DFT results

DFT-PBEsol predicts that Os2AgAu2Al3 in P4/mmm has a formation enthalpy of -0.35 eV atom⁻¹. DFT-r2SCAN predicts that cubic PbIrKH6 in F-43m has a formation enthalpy of -0.21 eV atom⁻¹. DFT-r2SCAN gives Cr3Si-type AlMo3 a formation enthalpy of -0.26 eV atom⁻¹. DFT-HSE06 predicts that orthorhombic sodium azide in Immm has a formation enthalpy of 0.04 eV atom⁻¹. When NaN3 (R-3m) is measured, the formation enthalpy is 21.71 kJ/mol (298 K). r2SCAN+rVV10 predicts that triclinic Sn17In2 in P-1 has a formation enthalpy of 0.07 eV atom⁻¹. DFT-r2SCAN predicts that cubic AlRuFe2 in F-43m has a formation enthalpy of -0.26 eV atom⁻¹. DFT-r2SCAN predicts that cubic Ag2LiGe in Fm-3m has a formation enthalpy of -0.11 eV atom⁻¹. DFT-r2SCAN gives spinel cadmium gallium oxide in Fd-3m a formation enthalpy of -1.86 eV atom⁻¹. Experimentally, it has a formation enthalpy of -324.1 kcal/mol, or -2.008 eV/atom (298 K). DFT-r2SCAN gives monoclinic Ti2Sr3Li4N6 in C2/m a formation enthalpy of -1.10 eV atom⁻¹.